Computed values

r2SCAN+rVV10 gives tetragonal ZrO₂:Y,W (P42/nmc, 6.25% Y and 3.12% W relative to all cations) (0 GPa, Zr₂₉Y₂WO₆₄ quasirandom supercell, single configuration) an effective coordination number of yttrium of 7.8, a mean bond distance of Y to its bonded neighbours of 2.310 Å, an effective coordination number of zirconium of 6.7, a mean bond distance of Zr to its bonded neighbours of 2.156 Å, an effective coordination number of tungsten of 4.2 and a mean bond distance of W to its bonded neighbours of 1.831 Å.